First-principles data

When the (112̄0) surface of YSc₂Mg₆ (P6/mmm, #191) (terminated by Mg (out of 3 Mg), with 2 Mg (out of 3 Mg) and YSc₂ beneath) is calculated with r2SCAN, the E_surf is 1.1 J m⁻².

When the (101) surface of D022 NbGa₃ (terminated by a half-occupied layer of Ga, with Ga and Nb beneath) is calculated with r2SCAN, the E_surf is 1.5 J m⁻².

When the (103) surface of Na₂Ti₂Sb₂O (I4/mmm, #139) (terminated by a half-occupied layer of Ti, with Na beneath) is calculated with r2SCAN, the E_surf is 0.8 J m⁻².

We ran r²SCAN+rVV10 on the (001) surface of K₃AsS₄ (Pnma, #62) (terminated by a half-occupied layer of S, with 2 K, KS, 2 S, As, As, 2 S, KS, 2 K and 2 S beneath) and found that its E_surf is 0.3 J m⁻².

We ran r2SCAN on the (010) surface of Ca₂Rh₂Ga₃Sn (Cm, #8) (Ca₂Rh₂Ga₃Sn-terminated, with Ca₂Rh₂Ga₃Sn beneath) and found that its E_surf is 1.2 J m⁻².

When the (10-10) surface of Sr9Sn3O2 (P-3m1) (ending in half a plane of Sr over SrSnO, 2 Sr and SrSn) is calculated with r2SCAN, the E_surf is 0.6 J m⁻².

We ran r2SCAN on the (201) surface of Mo2FeB2 (P4/mbm) (ending in B over Mo) and found that its E_surf is 3.0 J m⁻².

We ran r2SCAN on the (010) surface of GeAs₂O₇ (P1̄, #2) (terminated by a half-occupied layer of Ge, with O beneath) and found that its E_surf is 1.0 J m⁻².

We ran r2SCAN on the (110) surface of BaSbO₂Cl (Cmcm, #63) (Ba-terminated, with Cl beneath) and found that its E_surf is 0.6 J m⁻².

We ran r2SCAN on the (101̄1) surface of CsSb(PO₄)₂ (P3̄, #147) (terminated by a half-occupied layer of Cs, with O beneath) and found that its E_surf is 0.5 J m⁻².

We ran r2SCAN on the (001) surface of V₃B₄ (Immm, #71) (V-terminated, with B beneath) and found that its E_surf is 3.8 J m⁻².

We ran r²SCAN+rVV10 on the (101̄) surface of Sn₅Te₆ (C2/m, #12) (Sn₅Te₆-terminated, with Sn₅Te₆ beneath) and found that its E_surf is 0.3 J m⁻².

When the (010) surface of Tm₃Os (Pnma, #62) (Tm-terminated, with TmOs beneath) is calculated with r2SCAN, the E_surf is 1.1 J m⁻².

We ran r2SCAN on the (110) surface of CsSbF4 (Pbam) (ending in Cs over F) and found that its E_surf is 0.2 J m⁻².

When the (211) surface of Ir₃Ge₇ (Im3̄m, #229) (terminated by a half-occupied layer of Ge, with 2 Ge beneath) is calculated with r2SCAN, the E_surf is 0.9 J m⁻².

We ran r2SCAN on the (100) surface of LaFeSi₂ (Cmcm, #63) (LaFeSi₂-terminated, with LaFeSi₂ beneath) and found that its E_surf is 1.5 J m⁻².

We ran r2SCAN on the (100) surface of K₂BeF₄ (Pnma, #62) (KF-terminated, with K beneath) and found that its E_surf is 0.4 J m⁻².

When the (101) surface of LaCo2B2 (I4/mmm) (ending in B over Co) is calculated with r2SCAN, the E_surf is 2.3 J m⁻².

We ran r2SCAN on the (110) surface of Bi₂Si₂O₇ (C2/m, #12) (O-terminated, with O and Bi beneath) and found that its E_surf is 0.7 J m⁻².

We ran r²SCAN+rVV10 on the (100) surface of Sr₃Al₂Bi₄ (C2/c, #15) (terminated by a half-occupied layer of Sr, with Bi beneath) and found that its E_surf is 0.6 J m⁻².

When the (112̄0) surface of ScAlCO (P6₃mc, #186) (ScAlCO-terminated, with ScAlCO beneath) is calculated with r2SCAN, the E_surf is 2.2 J m⁻².

When the (110) surface of Heusler CuAuZn₂ (CuAuZn₂-terminated, with CuAuZn₂ beneath) is calculated with r2SCAN, the E_surf is 1.1 J m⁻².

We ran r2SCAN on the (001) surface of Ca₄(CN₂)N₂ (Pnma, #62) (Ca-terminated, with N beneath) and found that its E_surf is 0.8 J m⁻².

When the (101) surface of SnSbSe3 (P21/m) (ending in SnSe over Se) is calculated with r²SCAN+rVV10, the E_surf is 0.4 J m⁻².

We ran r2SCAN on the (101̄1) surface of hexagonal WSi₂ (P6₂22, #180) (terminated by a half-occupied layer of Si, with Si beneath) and found that its E_surf is 2.0 J m⁻².

We ran r2SCAN on the (110) surface of Tb₃Tl₅ (Cmcm, #63) (terminated by a half-occupied layer of Tl, with Tl beneath) and found that its E_surf is 0.8 J m⁻².

We ran r2SCAN on the (201̄) surface of Ba₃Zn₄Si₂ (C2/m, #12) (Zn-terminated, with Ba beneath) and found that its E_surf is 0.8 J m⁻².

When the (10-10) surface of CaZn2F6 (P-31m) (ending in 2 F over Zn) is calculated with r2SCAN, the E_surf is 0.7 J m⁻².

We ran r2SCAN on the (101̄0) surface of Sr₃Cu₂Zn₂As₄ (P3̄m1, #164) (terminated by a half-occupied layer of Sr, with CuZnAs₂ beneath) and found that its E_surf is 1.0 J m⁻².

We ran r2SCAN on the (001) surface of TeO₃ (Pnna, #52) (terminated by a half-occupied layer of O, with Te beneath) and found that its E_surf is 1.1 J m⁻².

When the (101) surface of CeCr₂Si₂C (P4/mmm, #123) (terminated by a half-occupied layer of CrC, with Si beneath) is calculated with r2SCAN, the E_surf is 1.7 J m⁻².

We ran r2SCAN on the (100) surface of half-Heusler MgCuBi (F4̄3m, #216) (terminated by a half-occupied layer of Cu, with MgBi beneath) and found that its E_surf is 0.8 J m⁻².